Simulation summary

1. WRh2 (Pnma): PBEsol volume per atom 14.1 Å3/atom
2. CoNiCu (P4mm), neutral cobalt-on-nickel antisite defect (Co_Ni) (next to 4 Cu and 8 Ni), 54-atom simulation cell: BEEF-vdW density of electronic states g(E) within roughly 0.4 eV on either side of the Fermi level 1.137 states/eV per atom, spin polarization near E_F -65.76 %, largest local magnetic moment (spin contribution) 1.736 Bohr magnetons
3. gallium antimonide (R-3m), neutral vacancy on the antimony sublattice (V_Sb), supercell of 28 atoms, under gallium-rich conditions: PBEsol formation enthalpy 2.09 eV
4. trirutile nickel tantalate, cadmium substitutional on nickel (Cd_Ni), substituted fraction x = 1/4: optPBE-vdW theoretical widest band gap in the vicinity of the Fermi level 1.157 eV, theoretical energy separation between the highest filled and lowest empty states 1.157 eV